DFT results

| Compound | Symmetry | Case | Method | out-of-plane strain normal to (110) [%] |
|---|---|---|---|---|
| AgCu2SbTe4 | I-42m | +1.5% biaxial strain in the (110) plane | r2SCAN meta-GGA | -1.251 |
| anatase-type zirconia | - | (110) in-plane biaxial strain of +1.2% | r2SCAN meta-GGA | -1.528 |
| Ba$_{2}$IrO$_{4}$ | I4/mmm | (110) in-plane biaxial strain of +0.5% | r2SCAN meta-GGA | -0.373 |
| KAgC$_{2}$ | P4/mmm | (110) in-plane biaxial strain of -0.75% | HSE06 hybrid DFT | 0.208 |
| chalcopyrite cadmium tin arsenide | - | (110) in-plane biaxial strain of -0.8% | GGA-PBEsol | 0.639 |
| CoAlGe | P4/nmm | (110) in-plane biaxial strain of +2% | r2SCAN meta-GGA | -1.246 |
| tetragonal silicon disulfide | I$\bar{4}$2d | (110) in-plane biaxial strain of -1.6% | r2SCAN meta-GGA | 1.454 |
| stannite-type copper manganese tin sulfide | - | (110) in-plane biaxial strain of +1.5% | r2SCAN meta-GGA | -1.222 |
| AgBiOSe | P4/nmm | (110) in-plane biaxial strain of -1.5% | HSE06 hybrid DFT | 1.010 |
| rutile tin dioxide | - | (110) in-plane biaxial strain of -1% | r2SCAN meta-GGA | 0.393 |
| Y$_{2}$CoPtB | P4/mmm | (110) in-plane biaxial strain of -1.5% | r2SCAN meta-GGA | 1.371 |
| LuScZnIn | I4/mmm | (110) in-plane biaxial strain of -1.5% | r2SCAN meta-GGA | 1.860 |
| chalcopyrite copper gallium diselenide | I$\bar{4}$2d | (110) in-plane biaxial strain of +1.5% | r2SCAN meta-GGA | -1.044 |
| ordered Mg$_{0.5}$Cd$_{0.25}$Zn$_{0.25}$Se | P$\bar{4}$m2 | (110) in-plane biaxial strain of -1% | r2SCAN meta-GGA | 1.327 |
| Ba$_{3}$In$_{2}$O$_{6}$ | I4/mmm | (110) in-plane biaxial strain of +1% | r2SCAN meta-GGA | -0.592 |
| Al$_{4}$NP$_{2}$Sb | P$\bar{4}$m2 | (110) in-plane biaxial strain of +0.8% | HSE06 hybrid DFT | -0.645 |
| ordered Cs$_{0.5}$K$_{0.5}$NaTe | P4mm | (110) in-plane biaxial strain of +2.4% | HSE06 hybrid DFT | -1.615 |
| RuIn$_{3}$ | P4$_{2}$/mnm | (110) in-plane biaxial strain of +1.2% | r2SCAN meta-GGA | -0.781 |
| ordered AlP$_{0.5}$As$_{0.5}$ | P$\bar{4}$m2 | (110) in-plane biaxial strain of -1% | r2SCAN meta-GGA | 0.952 |
| ordered In$_{0.5}$Al$_{0.5}$P | P$\bar{4}$m2 | (110) in-plane biaxial strain of +1.5% | r2SCAN meta-GGA | -1.566 |
| TaNi$_{6}$Sn | P4/mmm | (110) in-plane biaxial strain of +2% | r2SCAN meta-GGA | -1.333 |
| silver aluminum telluride | I$\bar{4}$2d | (110) in-plane biaxial strain of -1.6% | r2SCAN meta-GGA | 1.512 |
| NbVAu2 | P4/mmm | +0.75% biaxial strain in the (110) plane | r2SCAN meta-GGA | -1.042 |
| PtMn | P4/mmm | (110) in-plane biaxial strain of +1.5% | r2SCAN meta-GGA | -1.558 |